Computed values

According to r²SCAN, a neutral In-on-As antisite (next to 1 Ca, 3 In and 3 Sr) in Sr2CaIn2As4 (space group P-1) (36-atom cell, from the pure elements) has an E_f of 2.1 eV.
At the GGA-PBEsol level, the (100) surface of La5Se4S (space group I4/mmm) (4.2 Å film) shows a vacuum work function of 2.6 eV.
At the MS-B86bl level, Ni2PSiY(100) (space group I4mm) (3.9 Å thick) shows an electronic DOS in a window of about ±0.2 eV centered on the Fermi energy of 0.482 states/eV per atom.
At the HSE level, LaRbSe2 (space group R-3m) shows a calculated largest spacing between adjacent energy levels near the Fermi level of 3.074 eV and a calculated E_LUMO − E_HOMO of 3.074 eV.